DFT results

- the reaction Mo(CH2CHCHCH2)3(g) + 16/3 O3(g) → Mo(s) + CH2CHCHCH2(g) + 8 CO2(g) + 6 H2(g): r2SCAN+rVV10//rev-vdW-DF2 (remark: this method missed its lab check, putting depositions too far uphill) electronic energy of reaction -40.90 eV, ΔG at 200 °C with each gas at 1 bar -47.24 eV, ΔG at 300 °C with each gas at 1 bar -48.39 eV, ΔG at 400 °C with each gas at 1 bar -49.54 eV
- neutral B atom interacting with a neutral Si atom in vacuum, lowest state found, impact parameter b = 0, vs. E_cm: scalar-relativistic MP2 (remark: not checked against measurements) r_min(E = 10 eV) 1.178 Å, r_min(E = 30 eV) 0.935 Å, r_min(E = 100 eV) 0.647 Å, r_min(E = 300 eV) 0.4468 Å, r_min(E = 1000 eV) 0.2684 Å, r_min(E = 3000 eV) 0.1447 Å
- third intermediate in the aqueous cleavage of the Si-O bond of Si(CH2SiH3)(OH)2-OSiH3 (a cluster model of a low-k film or a silane's monolayer) by HF with H3O⁺, 3 further explicit waters, etchant at 1 mol/L, its parts already together, associative path; at this point: adduct: B3LYP-D4/C-PCM internuclear distance of the scissile Si–O bond to the leaving group 1.930 Å, interatomic distance between Si and F in the new bond 1.686 Å, entering group–reaction centre–leaving group bond angle 172 degrees
- *BBB → *B2 + *B over Ru(0001): RPBE//rev-vdW-DF2 activation energy (E_a) relative to the adsorbed reactant state 0.83 eV
- interstitial H in a-InGaZnO4 cooled at a rate of 270 K ps⁻¹, 168-atom cell, configuration 2: DD-PBE0 + transition-state theory with r2SCAN prefactors (remark: a learned potential made the glass; the activation energy is too high, to judge by measurements) log10 of the defect diffusivity in cm²/s, charge +1, 100 °C -21.6, log10 of the defect diffusivity in cm²/s, charge +1, 200 °C -17.2, log10 of the defect diffusivity in cm²/s, charge +1, 300 °C -14.4, log10 of the defect diffusivity in cm²/s, charge +1, 400 °C -12.4
- H-terminated GaN(0001)-(2×2) with N adatoms, reaction GeH4(g) + H* → GeH3* + H2(g) (exchange with a surface group; the molecule's H atom bonds to the surface group's H atom, and the rest of the molecule stays on the surface) at a surface N adatom, in-plane supercell area 1.05 nm²: ωB97M-V//r2SCAN+rVV10 (remark: not checked against measurements) activation energy with respect to the adsorbed reactant 1.95 eV, relative energy of the transition state (zero = separated reactants) 1.60 eV, backward barrier from an intermediate 2.80 eV, overall activation energy, largest rise from any state to a later one, with desorption included 1.95 eV
- w-AlN:B with B at 25% of cation sites, zero stress, single Al36B12N48 SQS, homogeneous polarization switching via the nonpolar h-BN-like phase: PBEsol (remark: not checked against measurements) polarization switching barrier 287.3 meV per formula unit, ΔE(reversed − initial), same dopant site occupancy -2.8 meV per formula unit
- baddeleyite (zirconium dioxide), N interstitial (N_i), charge -2, spin 1/2, about C1 symmetry, nucleus: O with 4 Zr at 2.14 to 2.28 Å, 2.89 Å from the atom with the most spin: r2SCAN on HSE06 geometries (remark: this charge is never the stable one; in a test radical the isotropic part was over 25% off the all-electron value) ¹⁷O A_iso -4.65 MHz, oxygen-17 anisotropic hyperfine constant b, defined by A∥ = a + 2b -1.70 MHz
- tungsten disilicide [I4/mmm, No. 139], unsupported (101) film with a thickness of 1.19 nm, made, atomic layers: 12, termination: Si on W (both surfaces), as-cut outer layer spacing: 0.99 Å, temperature: 300 K, current direction: [010], projection: atomic spheres: r2SCAN proportion of the total ballistic conductance G_bal in atomic plane 1 from the top (a plane of silicon) 3.9 %, proportion of the total ballistic conductance G_bal in atomic plane 2 from the top (a plane of tungsten) 24.6 %, proportion of the total ballistic conductance G_bal in atomic plane 3 from the top (a plane of silicon) 1.0 %, proportion of the total ballistic conductance G_bal in atomic plane 4 from the top (a plane of silicon) 1.7 %, proportion of the total ballistic conductance G_bal in atomic plane 5 from the top (a plane of tungsten) 17.6 %, proportion of the total ballistic conductance G_bal in atomic plane 6 from the top (a plane of silicon) 1.3 %
- In-Ga-Zn oxide (amorphous, 5:1:3 metal atomic ratio), O atom (bonded to 4 In at 2.10 to 2.37 Å), pristine structure from quench run 3: HSE06 on r2SCAN geometries (remark: such values missed their lab check; a learned potential made the glass) C_Q(¹⁷O) 0.70 MHz
- amorphous Ga-Zn mixed oxide with a molar Ga-to-Zn ratio of 5:1, Ga atom (neighbours O at 1.89, 1.90, 1.92, 2.04 and 2.07 Å; nearest metal Ga at 2.93 Å; 4.33 Å from the defect) at an O vacancy (charge +1; the missing O was bonded to 3 Ga; nearest metals Ga at 1.8 Å, Ga at 2.0 Å, Ga at 2.3 Å, Ga at 3.2 Å and Ga at 3.7 Å): HSE06 on r2SCAN geometries (remark: not checked against measurements; a learned potential made the glass; this method's Ga and In couplings were 30 to 70% too small in two measured radicals; the isotropic part lacks core polarization; this form is never the stable one in HSE06) isotropic hyperfine coupling a_iso of gallium-69 59.1 MHz, gallium-69 principal hyperfine value of least magnitude 56.9 MHz, ⁶⁹Ga hyperfine principal value (intermediate in magnitude) 57.1 MHz, largest-magnitude ⁶⁹Ga A-tensor principal component 63.3 MHz
- the reaction CH2N* → HCN* + H* on Si-terminated NbSi2(10-12): harmonic transition-state theory on rev-vdW-DF2 (remark: this method missed its lab check on barriers) log10 of the reverse rate coefficient in s⁻¹ per surface site at 300 °C, for unit coverages of the reacting species 2.9
- hexagonal wurtzite Zn0.67Mg0.33O with 2.08% oxygen deficiency in the form of uncompensated vacancies, fully relaxed, single Zn32Mg16O47 SQS: HSE06 (remark: the same calculation in r2SCAN+rVV10 missed its lab check) optical dielectric constant normal to the c-axis 3.47, ε∞ (E ∥ c) 3.52
- the aqueous cleavage of the Si-N bond of Si(NHSiH3)2(OH)-NHSiH3 (a cluster model of silicon nitride) by H2F3⁻, 3 further explicit waters, etchant at 1 mol/L, associative path: PBE0-D3(BJ)/SMD//B3LYP-D4 (remark: this method missed its lab check) Gibbs energy change ΔG for forming the prereaction complex from the separated reactants at 25 °C 15.5 kJ/mol, free energy of the Si–F bond-forming transition state TS1 relative to the isolated reactants at 25 °C 50.5 kJ/mol, Gibbs free energy of the intermediate (adduct) relative to the separated reactants at 25 °C 13.6 kJ/mol, G_rel of the product complex (25 °C, reference: infinitely separated reactants) -33.2 kJ/mol
- beta-silicon nitride, C–O complex (C_Si–O_i), charge -1, spin 1/2, about C1 symmetry, nucleus: C with 1 O at 1.22 Å and 2 N at 1.42 to 1.43 Å, part of the defect, 3.2 Å from the atom with the most spin: HSE06 (remark: this charge is never the stable one) A_iso(¹³C) -0.18 MHz, dipolar part of the ¹³C hyperfine interaction, (A∥ − A_iso)/2 0.44 MHz, net spin within the atom's Voronoi cell 0.000 electrons
- a shorted capacitor of wurtzite Al0.67Sc0.33N (0001) between Al(111) electrodes, 8 cation planes thick, ordered alloy with zigzag chains of the rarer cation, fcc Al strained to fit the film, abrupt single-domain model, with 1/3 H added for each outermost cation at its top interface: PBEsol on r2SCAN+rVV10 geometries (remark: not checked against measurements; an electrode reconstructed; such voltages were far off in lab checks, mostly with the wrong sign) built-in voltage V_bi (top minus bottom electron barrier, D = 0) -0.04 V
- gas-phase insertion pathway from SiH2Cl2 + SiF2 to SiH2ClSiClF2: ωB97X-D3(BJ) ΔS_r(T = 298 K, P = 1 bar) -154.2 J/(mol K), ΔZPE_rxn 6.2 kJ/mol
- B11 CuTi, structure optimized with r2SCAN: LAK ρ₀λ product along a (constant mean free path approximation) 10.1 ×10⁻¹⁶ Ω m², (ρ₀λ)_c, constant mean free path 19.8 ×10⁻¹⁶ Ω m², ρλ product (constant mean free path, from the direction-averaged conductivity) 12.0 ×10⁻¹⁶ Ω m²
- Si–Si bond oxidation in SiH2(OH)-SiH2F (Si cluster model) by aqueous HO2⁻, 3 extra explicit H2O, [etchant] = 1 M, multistep oxidation pathway: r2SCAN-D4/SMD//B3LYP-D4 (remark: this method missed its lab check) Gibbs free energy of activation ΔG‡ at 25 °C for the greatest climb from the reactants or any previously reached minimum 9.4 kJ/mol, log10 k (Eyring, per bond, k in s⁻¹, 25 °C, 1 M etchant) 11.1
- amorphous Ga-Zn oxide (Ga:Zn = 1:5), O atom (bonded to 1 Ga and 2 Zn; 3.59 Å from the defect) at interstitial H (charge -1; as a hydroxyl; nearest metals Ga at 2.4 Å, Zn at 2.5 Å, Zn at 2.5 Å, Zn at 2.6 Å and Zn at 3.0 Å): r2SCAN (remark: such values missed their lab check; a learned potential made the glass; it may ionize in a larger cell; metals trap two of the electrons, and in HSE06 such forms are almost never as stable as charge +1; includes a lasting rearrangement of the glass) C_Q(¹⁷O) 3.15 MHz, η_Q 0.84
- a Si dangling bond (backed by two Ge and one Si) with added SH near the interface of HfO2/SiO2 on Si0.75Ge0.25(001) strained to Si, 0.6 Å into the Si0.75Ge0.25 from interface 4, the lower (001) face of Si0.75Ge0.25 against SiO2: HSE06 (remark: one site in one model; shallow levels aren't counted; a lower structure may be missing) thermodynamically stable charge state for all Fermi levels in the Si0.75Ge0.25 gap 0.00 e
- an isolated pair of neutral Mg and Br atoms, lowest electronic state found, relative to the separate atoms: scalar-relativistic Hartree-Fock (remark: not checked against measurements) interaction energy at a separation of 0.2 Å 8048.9 eV, interaction energy at a separation of 0.25 Å 5056.0 eV, interaction energy at a separation of 0.3 Å 3311.1 eV, interaction energy at a separation of 0.35 Å 2248.0 eV, interaction energy at a separation of 0.4 Å 1584.9 eV, interaction energy at a separation of 0.45 Å 1158.6 eV
- H-terminated Si(111) with one H per top-layer Si atom, etch step (*Si)SiF3 → *SiF + SiF2(g) (SiF2 leaving; once the site has reacted with 2 HF), 1.15 nm² slab cell: r2SCAN+rVV10 ZPVE correction to the reaction barrier -0.06 eV, ΔZPE of reaction with the products at infinite separation -0.09 eV
- dissociation of adsorbed OSiO into adsorbed SiO and O on the Al/Rh-terminated RhAl(110) surface: harmonic transition-state theory on RPBE//rev-vdW-DF2 log10 k_fwd (s⁻¹) at 200 °C -0.6, log10 k_fwd (s⁻¹) at 300 °C 1.7, log10 k_fwd (s⁻¹) at 400 °C 3.4, log10 of the reverse rate coefficient in s⁻¹ per surface site at 300 °C, for unit coverages of the reacting species 7.3